First-principles data

| crystal | symmetry | system | theory | result |
|---|---|---|---|---|
| CuNb₂Sb₃ | #115 | - | DFT-PBEsol | density of states within about 0.2 eV of the Fermi level 0.576 states/eV per atom |
| Pt2Zn2Ge | P-3m1 | - | DFT-HSE06 | density of states within about 0.2 eV of the Fermi level 0.290 states/eV per atom |
| fluorite-type PtAl2 | Fm-3m | +1.12% shear strain between [001] and [110] | r2SCAN+rVV10 | density of states within about 0.2 eV of the Fermi level 0.377 states/eV per atom; mean Fermi velocity 10.35 10⁵ m/s; energy relative to the unstrained cell 0.376 meV/atom; shear stress 0.599 GPa |
| Hf4AlB2Te | P-6m2 | - | AM05 | density of states within about 0.2 eV of the Fermi level 0.535 states/eV per atom |